Computed values

orthorhombic CrAlNiO4 in Imma, no. 74 was studied in r²SCAN+U, where its calculated energy gap equals 2.78 eV.